{"compound": "(Zn, Ta) co-doped rutile TiO₂ with 1 Zn and 2 Ta on Ti sites in 16 formula units", "system": "lowest arrangement found, stress-free, space group Cm, the ideal rutile cell's axes a ≤ b", "method": "PBEsol", "remark": "the same calculation in r2SCAN+rVV10 missed its lab check; the rutile cell can't hold a distortion that may lower it; functionals disagree on how polar it is; the cell is polar, so this may be a frozen ferroelectric's response; undoped rutile TiO2 comes out much too soft", "soft-mode frequency along a [cm-1]": 52, "soft-mode frequency along b [cm-1]": 52, "soft-mode frequency along c [cm-1]": 104, "soft-mode share of the ionic permittivity along a": 0.19, "soft-mode share of the ionic permittivity along b": 0.19, "soft-mode share of the ionic permittivity along c": 0.46}
{"compound": "anatase-type TiO₂ containing 1 interstitial Li and 1 Ti-site Sc for every 16 formula units", "system": "lowest arrangement found, stress-free, space group Pmm2, the ideal anatase cell's axes a ≤ b", "method": "r²SCAN+rVV10", "remark": "this method missed its lab check; the cell is polar, so this may be a frozen ferroelectric's response", "soft-mode frequency along a [cm-1]": 60, "soft-mode frequency along b [cm-1]": 137, "soft-mode frequency along c [cm-1]": 336, "soft-mode share of the ionic permittivity along a": 0.18, "soft-mode share of the ionic permittivity along b": 0.14, "soft-mode share of the ionic permittivity along c": 0.60}
{"compound": "Sr-site-substituted SrTiO₃ in the perovskite structure (4 Ba per 8 f.u.)", "system": "one quasi-random cell, (110) film at 0% biaxial strain, space group Cc, pseudocubic axes a ≤ b", "method": "PBEsol", "remark": "the same calculation in r2SCAN+rVV10 missed its lab check; for one orientation of the dopants; the cell is polar, so this may be a frozen ferroelectric's response; r2SCAN+rVV10 missed a lab check of how strain shifts anatase's soft mode; omits the quantum motion that keeps real SrTiO3 non-polar", "soft-mode frequency along a [cm-1]": 135, "soft-mode frequency along b [cm-1]": 135, "soft-mode frequency along c [cm-1]": 91, "soft-mode share of the ionic permittivity along a": 0.31, "soft-mode share of the ionic permittivity along b": 0.31, "soft-mode share of the ionic permittivity along c": 0.16}
{"compound": "B1 MgO in which 1 Mg atoms are replaced by Nb and 3 more by Li, in 16 formula units", "system": "lowest arrangement found, stress-free, space group Fmm2, pseudocubic axes a ≤ b ≤ c", "method": "r²SCAN+rVV10", "remark": "this method missed its lab check", "soft-mode frequency along a [cm-1]": 264, "soft-mode frequency along b [cm-1]": 236, "soft-mode frequency along c [cm-1]": 236, "soft-mode share of the ionic permittivity along a": 0.13, "soft-mode share of the ionic permittivity along b": 0.14, "soft-mode share of the ionic permittivity along c": 0.14}